Bi on Ta's site in amorphous Ta4N, mean over sites by r2SCAN (remark: not checked against measurements; a learned potential made the glass; other atoms move most in some hops; only 2 sites gave a value; sites were chosen for an easy hop of the host's atom) => barrier to hop into a neighbouring Ta vacancy 1.14 eV
Zn on Ta's site in amorphous Ru37Ta37N26, mean over sites by r2SCAN (remark: not checked against measurements; a learned potential made the glass; other atoms move most in some hops; only 2 sites gave a value; sites were chosen for an easy hop of the host's atom) => barrier to hop into a neighbouring Ta vacancy 0.34 eV, activation energy of the vacancy hop relative to Ta's own (barrier difference less binding) -0.78 eV
platinum in place of an tantalum atom in amorphous Ta50N32O18, site average by r2SCAN (remark: not checked against measurements; a learned potential made the glass; other atoms move most in some hops; sites were chosen for an easy hop of the host's atom) => barrier to hop into a neighbouring Ta vacancy 2.99 eV
Sn on Ta's site in amorphous TaB2, mean over sites by PBEsol on r2SCAN geometries (remark: not checked against measurements; a learned potential made the glass; some hops end in hardly any well; only 2 sites gave a value; sites were chosen for an easy hop of the host's atom) => barrier to hop into a neighbouring Ta vacancy 0.85 eV, activation energy of the vacancy hop relative to Ta's own (barrier difference less binding) -2.27 eV
lanthanum in place of an tantalum atom in amorphous TaC, site average by r2SCAN (remark: not checked against measurements; a learned potential made the glass; only 1 site gave a value; sites were chosen for an easy hop of the host's atom) => barrier to hop into a neighbouring Ta vacancy 0.64 eV, activation energy of the vacancy hop relative to Ta's own (barrier difference less binding) -2.56 eV
Pd on Ta's site in amorphous TaB2, mean over sites by PBEsol on r2SCAN geometries (remark: not checked against measurements; a learned potential made the glass; sites were chosen for an easy hop of the host's atom) => barrier to hop into a neighbouring Ta vacancy 0.58 eV
beryllium in place of an tantalum atom in amorphous Ta50N32O18, site average by RPBE on r2SCAN geometries (remark: not checked against measurements; a learned potential made the glass; some hops end in hardly any well; some hops don't start from their lowest state; sites were chosen for an easy hop of the host's atom) => barrier to hop into a neighbouring Ta vacancy 0.50 eV